At the r2SCAN + T-matrix and Boltzmann transport level, N on O's site in ZnInGaO4 in R3m (ordered model, (3 Ga + 1 Zn)-coordinated O site, neutral, 1 unpaired electron, 1e20 defects/cm³, averaged over directions) (remark: this method missed its lab check; leaves out scattering by the defect's spin or reorientation; the real, disordered material conducts heat much less well) shows a kL (T = 300 K, boundary scattering length 20 nm) of 5.68 W/m-K, a kL (T = 300 K, boundary scattering length 100 nm) of 10.2 W/m-K and a kL (T = 300 K, boundary scattering length 1000 nm) of 17.3 W/m-K.
At the TASK on r2SCAN geometries level, SiGe (F-43m) with Tl on 6.25% of the Si sites (1.5×10²¹ cm⁻³) (ordered alloy, periodic array of neutral dopants, at the undoped r2SCAN lattice, no spin-orbit coupling) (remark: the same calculation in HSE06 missed its lab check) shows a theoretical shift in band-gap energy when the undoped host is given as many holes, balanced by a uniform negative background charge of 0.035 eV, a m*_opt (undoped host + jellium, same hole concentration) of 0.322 m_e and an unscreened Drude plasma frequency of the pure host with equivalent jellium-compensated hole doping of 2.50 eV.
According to LAK ΔSCF on r2SCAN geometries, an In atom (with a share of the trapped electrons; neighbours O at 2.09, 2.12, 2.19 and 2.53 Å; nearest metal In at 2.93 Å; 4.32 Å from the defect) at interstitial H (charge -1; as a hydroxyl; nearest metals Ga at 2.5 Å, Ga at 2.6 Å, In at 2.7 Å, In at 2.7 Å and In at 2.8 Å) in In-Ga-Zn oxide (amorphous, 2:1:1 metal atomic ratio) (remark: not checked against measurements; a learned potential made the glass; metals trap two of the electrons, and in HSE06 such forms are almost never as stable as charge +1; includes a lasting rearrangement of the glass; without the cell's charged background, about 0.2 eV higher per unit of positive charge) has a ΔBE(In 3d) relative to the In mean in the defect-free film of 0.18 eV.
At the r2SCAN+rVV10//rev-vdW-DF2 level, CCCC(a) → CCC(a) + C(a), Al3Sc(111), Al/Sc termination (remark: the same calculation in rev-vdW-DF2 missed its lab check) shows an Ea from the adsorbed reactant of 1.29 eV.
At the r2SCAN-D4//PBE0-D3(BJ) level, the gas-phase reaction Hf(iPr)(NMe2)3 → HfH(NMe2)3 + propene (remark: not checked against measurements) shows a ΔH_298K for the reaction of 100.3 kJ/mol.
According to CCSD(T)//ωB97X-D3(BJ), the gas-phase dissociative ionization e⁻ + SnMe3(OH) → SnMe2(OH) + CH3⁺ + 2 e⁻ (remark: not checked against measurements) has a reaction threshold energy from thermochemistry at 0 K of 12.77 eV.
According to r2SCAN, a Zn atom (bonded to 4 O; 2.50 Å from the defect) at interstitial H (charge +1; as a hydroxyl; nearest metals Zn at 2.5 Å, Zn at 2.5 Å, Zn at 2.6 Å, Zn at 2.7 Å and Zn at 2.8 Å) in amorphous In-Zn oxide (In:Zn = 1:5) (remark: such values missed their lab check; a learned potential made the glass; includes a lasting rearrangement of the glass) has a C_Q(⁶⁷Zn) of 14.1 MHz and an asymmetry parameter η of the electric field gradient tensor of 0.37.
According to r2SCAN, MnP-type NiSi with Cl substituted on Ni sites at the (101) twin boundary (ground-state solute position, one solute per 1.01 nm² of boundary) has a shortest Cl-Ni distance from the solute of 2.21 Å, a shortest Cl-Si distance from the solute of 2.98 Å, a Bader charge of solute Cl of -0.59 e and a V_Vor(Cl solute) of 16.6 Å3.
At the r2SCAN level, a vacancy–aluminum defect pair (VN–AlSi) in β-Si3N4 in P6_3/m, no. 176 (lowest formation energy configuration for each q) (remark: the supercell may bias an open shell's anisotropy; not checked against measurements) shows a strain derivative of the defect formation energy, dE_f/dε, for biaxial tension in the (001) plane, q = -1, EF at the VBM of -35 meV/%, a rate of change of the formation energy with uniaxial-stress tensile strain along [100], q = -1, Fermi energy at the valence band edge, lowest value over orientations of -110 meV/% and a max. dE_f/dε over orientations (uniaxial stress ∥ [100], tensile ε > 0, q = -1, EF = E_VBM) of 44 meV/%.
According to r2SCAN+rVV10, the etch step NF3(g) → F (on 1 Si) + NF2 (on 1 Si) (NF3 breaking its N-F bond) on bare Si(100), with buckled dimers (p(2×2)) (1.18 nm² cell) (remark: not checked against measurements; its electronic state is in doubt) has a reaction energy from the separated reactants to the product, at the best site found of -4.89 eV.
At the DD-RSH-CAM level, a chromium atom occupying a germanium lattice site (CrGe) in zinc-blende Ge0.5Si0.5 (remark: unreliable, as a larger cell changes the relaxation energy greatly; this method missed its lab check on levels) shows an average phonon energy ⟨ħω⟩ for hole trapping at a defect of charge -1 of 26 meV.
According to ωB97M-V on a saddle from the learned potential OrbMol-v2, the abstraction reaction Ta(CH3)3Cl2 + H → Ta(CH3)3Cl + HCl in the gas phase (remark: not checked against measurements; DFT didn't confirm this saddle; strong spin-orbit coupling is left out) has a relative electronic energy of the doublet TS (separated reactants = 0) of -7.5 kJ/mol.